Calculated properties

According to r2SCAN+rVV10 with HSE06 band edges, the tantalum(V) nitride (001)/ScAlN₂(100) [wurtzite (11-20)] heterojunction has a VBO (film − the substrate) of -0.46 eV and a CBO (film − the substrate) of -2.44 eV. According to r2SCAN+rVV10 with HSE06 band edges, the K₂PtS₂(001)/titanium dioxide (101) (I4₁/amd) heterojunction has a VBO (film − the substrate) of 3.01 eV and a CBO (film − the substrate) of 1.82 eV. At the r2SCAN+rVV10 with HSE06 band edges level, the InGaP₂(100) [zincblende (110)]/zinc-blende boron nitride (110) heterojunction shows a VBO (film − the substrate) of 1.87 eV and a CBO (film − the substrate) of -2.14 eV. According to r2SCAN+rVV10 with HSE06 band edges, the hexagonal molybdenum ditelluride (0001)/yttrium oxyorthogermanate (101̄) heterojunction has a VBO (film − the substrate) of 2.60 eV and a CBO (film − the substrate) of -2.06 eV. At the r2SCAN+rVV10 with HSE06 band edges level, P63/mmc BN(0001) on Pm-3m CsAu(110) shows a VBO (film − the substrate) of -3.13 eV and a CBO (film − the substrate) of 1.32 eV. According to r2SCAN+rVV10 with HSE06 band edges, the strontium nitride iodide (0001)/Ca₄As₂O(101) heterojunction has a VBO (film − the substrate) of -2.17 eV and a CBO (film − the substrate) of -1.23 eV. At the r2SCAN+rVV10 with HSE06 band edges level, the cuprous chromite (11̄02)/magnesium fluoride (100) heterojunction shows a VBO (film − the substrate) of 5.25 eV and a CBO (film − the substrate) of -1.12 eV. According to r2SCAN+rVV10 with HSE06 band edges, the ruthenium monosilicide (110)/AlInAs₂(112) [zincblende (110)] heterojunction has a VBO (film − the substrate) of 0.83 eV and a CBO (film − the substrate) of 0.12 eV. At the r2SCAN+rVV10 with HSE06 band edges level, the AlInAs₂(112) [zincblende (110)]/AlInP₂(100) [zincblende (110)] heterojunction, coincidence cell 3 (remark: not checked against measurements) shows a VBO (film − the substrate) of 0.55 eV and a CBO (film − the substrate) of -0.23 eV. According to r2SCAN+rVV10 with HSE06 band edges, the gadolinium orthogallate (001)/boron phosphide (110) heterojunction (remark: 4f levels left out) has a VBO (film − the substrate) of -3.54 eV and a CBO (film − the substrate) of 0.33 eV. According to r2SCAN+rVV10 with HSE06 band edges, the lead sulfide (110)/lead sesquioxide (101̄) heterojunction has a VBO (film − the substrate) of 1.80 eV. At the r2SCAN+rVV10 with HSE06 band edges level, F-43m AlAs(110) on Pmc21 AlGaN2(100) [wurtzite (11-20)] shows a VBO (film − the substrate) of 1.54 eV and a CBO (film − the substrate) of -0.87 eV. At the r2SCAN+rVV10 with HSE06 band edges level, Pnma SrCaGe(100) on F-43m HoAuSn(100) (remark: 4f levels left out) shows a VBO (film − the substrate) of -0.31 eV and a CBO (film − the substrate) of 0.51 eV. At the r2SCAN+rVV10 with HSE06 band edges level, the AlInAs₂(100) [zincblende (110)]/cadmium tin phosphide (110) heterojunction (remark: not checked against measurements) shows a VBO (film − the substrate) of 0.20 eV and a CBO (film − the substrate) of 0.40 eV. According to r2SCAN+rVV10 with HSE06 band edges, the iron diarsenide (101)/cobalt chromite (100) heterojunction has a VBO (film − the substrate) of 0.99 eV and a CBO (film − the substrate) of -1.54 eV. At the r2SCAN+rVV10 with HSE06 band edges level, the aluminum arsenide (110)/copper(I) bromide (110) heterojunction (remark: not checked against measurements) shows a VBO (film − the substrate) of 0.43 eV and a CBO (film − the substrate) of 0.23 eV.